Calculated properties

| Formula | Space group | Method | Vzz(Ag) [×10²¹ V/m²] | EFG asymmetry parameter η at the Ag site | Vzz(In) [×10²¹ V/m²] | EFG asymmetry parameter η at the In site | Absolute value of the nuclear quadrupole coupling constant of indium [MHz] | Highest ν_NQR(In) [MHz] |
|---|---|---|---|---|---|---|---|---|
| orthorhombic AgIn | Pmmn, no. 59 | r2SCAN | -1.59 | 0.65 | -7.63 | 0.40 | 143 | 23.4 |